Simulation summary

RPBE predicts that Al4NbNi2Ti (No. 25) has a mean atomic volume of 15.0 Å³ per atom. DFT-r2SCAN gives neutral V(P) in B2NP (No. 160) (supercell of 28 atoms) (remark: doubtful) a largest on-site spin moment of 0.390 μ_B. DFT-r2SCAN predicts that a neutral H interstitial in InGaAs2 (P1) (24-atom cell) has a calculated widest gap in the density of states around E_F of 0.341 eV and a calculated highest occupied to lowest unoccupied eigenvalue gap of 0.000 eV. Experimentally, Ga0.5In0.5As (alloy) has a band gap of 0.8 eV (polycrystal, 100 K, direct, n = 5e16 to 2.5e18 cm-3, photoconductivity). DFT-PBE predicts that a (001)-oriented slab of AuCuSn (approx. thickness 13 Å, In instead of the outermost Sn) has a work function of 4.32 eV. WC predicts that GaIn2P3(100) surface (No. 119) (slab thickness = 4.0 Å) has an E_vac − E_VBM of 5.23 eV. PBEsol+D3 predicts that Ba4SSe3 (No. 221) has a direction-averaged hole mass m_h (harmonic mean) of 0.436 m₀, a shear modulus (VRH average) of 23.79 GPa, a Hill Young's modulus E_H of 60.15 GPa, a mixing enthalpy with respect to Fm-3m BaS and Fm-3m BaSe of 8.964 meV/atom, a ν (Hill average) of 0.264 and a longitudinal acoustic velocity (polycrystalline average) of 3.846 km s⁻¹. DFT-PBE predicts that B2CoNi(010) surface (No. 38) (slab thickness = 5.8 Å) has an electronic density of states near the Fermi level (within about 0.2 eV) of 0.688 states/eV per atom. DFT-PBEsol predicts that a neutral Ti vacancy (site 1 of 3) in Ti3MoAl8 (Imm2) (24-atom cell) has an average outward displacement of the defect's nearest neighbors of -0.019 Å and a greatest distance moved by any host atom of 0.150 Å. PBE0 gives zinc-blende aluminum antimonide a calculated bandgap energy of 2.50 eV. Experiment gives it a band gap of 1.6 eV (300 K). DFT-PBE predicts that MgHfO3 (R-3) has an E_f of -3.20 eV per atom. DFT (LDA) gives C7Ge5 (No. 8) (remark: doubtful: it includes the strain energy of another functional's geometry) an E_f of 0.82 eV per atom. optB88-vdW gives Al2SSe (No. 186) a mean atomic volume of 23.7 Å³ per atom. DFT-PBEsol predicts that fcc cobalt(111) surface (slab thickness = 12.0 Å) has a mean nearest-neighbour (NN) spacing of 2.410 Å, a geometric slab thickness excluding atomic radii of 9.934 Å and a shortest interatomic distance of 2.400 Å. PBE+D3(BJ) predicts that a 2D form of SeTeZr (No. 156) (1-layer-thick film) has a cleavage energy of 0.49 J/m2. WC gives neutral Te(Zn) in zinc telluride (ZnTe) (No. 119) (-1% biaxial (001) strain, 32-atom supercell, Te-rich conditions) (remark: doubtful: it includes the strain energy of another functional's geometry) an E_f of 1.55 eV. DFT-PBEsol predicts that the (10-10) surface of AuCuSb2 (P-3m1) (3.8 Å film) has a work function of 4.19 eV.